| Crystal | Symmetry | Case | Theory | Calculated band gap [eV] |
|---|---|---|---|---|
| CaRbCsCl4 | I4mm, #107 | (100)-oriented surface, 13.3 Å thick layer | GAM | 4.58 |